cubic perovskite KMgF3 (Pm-3m), -1% biaxial strain in the (110) plane by HSE06@PBE -> computed VBM–CBM gap 9.28 eV
manganese sulfide (#129), under an applied pressure of 2 GPa by LDA -> net spin moment 0.50 μ_B/atom
Ba2O6RuZr (#123) by vdW-DF-C09 -> mean atomic volume 13.7 Å3/atom
CuCo2Ni (I4/mmm) by EAM (force field) -> stiffness matrix element C44 105.3 GPa, Poisson's ratio from the Hill-averaged bulk and shear moduli 0.320, speed of sound (longitudinal, polycrystalline) 5.412 km s⁻¹, transverse elastic wave velocity in the polycrystal 2.782 km s⁻¹, elastic Debye temperature θD 414.2 K
Ni2PdPtSi4 (#6), biaxially strained by +2.4% in the (001) plane, cell otherwise fixed by r²SCAN -> density of electronic states g(E) within roughly 0.2 eV on either side of the Fermi level 0.249 states/eV per atom, elastic strain energy 17.92 meV per atom, mean in-plane normal stress in the tension-positive convention 8.554 GPa
MoSi4W (#3), +1% equibiaxial strain in (100) by PBEsol -> elastic strain energy 4.203 meV per atom, mean in-plane normal stress in the tension-positive convention 5.039 GPa
CeOS (#216) by r²SCAN+D3(BJ) -> lowest q = 0 optical phonon frequency ν_opt (minus sign if imaginary) 142.6 cm^-1
O4TiW (#13) by PBEsol -> computed VBM–CBM gap 0.00 eV
AlAsGaSb (#156) by PET-MAD-S 1.6 (machine-learned potential) -> K0 59 GPa
Li2O7P2Pt (#74) by PET-OMat-S (machine-learned potential) (remark: without LO-TO splitting) -> highest Γ-point phonon frequency 1149 cm^-1
Hf2N4Si (#9) by PBEsol -> harmonic mean of the directional hole effective masses 2.358 mₑ
Cs2TlNiF6 (Fm-3m) by PBEsol -> mean atomic volume 17.5 Å3/atom